DFT results

[r2SCAN+rVV10] strontium and tantalum co-doped ZrO2, monoclinic P21/c polymorph, 6.25% and 12.5% of cation sites respectively, zero pressure, one Zr26Ta4Sr2O64 SQS: effective coordination number of Ta = 6.3, mean bond length of Ta = 2.035 Å, effective coordination number of Zr = 6.6, mean bond length of Zr = 2.142 Å, effective coordination number of Sr = 6.8, mean bond length of Sr = 2.384 Å
[r2SCAN+rVV10] tetragonal (P42/nmc) Hf0.5Zr0.5O2 with Ta on 12.5% of the cation sites and N on 6.25% of the anion sites, stress-free, one quasi-random Hf14Zr14Ta4O60N4 cell (remark: the tetragonal cell is distorted, and is tetragonal only on average; the atoms moved further after the cell was relaxed, which leaves some stress): effective coordination number of Ta = 5.3, mean bond length of Ta = 2.005 Å, effective coordination number of Hf = 6.5, mean bond length of Hf = 2.135 Å, effective coordination number of Zr = 6.6, mean bond length of Zr = 2.149 Å